Simulation summary

* Zn3Te2Se (Cc, #9), vacancy on the zinc sublattice (V(Zn)), at (0, 0.08, 0) on Wyckoff site 4a, growth optimized to form this defect: r²SCAN+rVV10 with HSE06 band edges (remark: further charges may be stable) E_form (E_F at midgap) 0.59 eV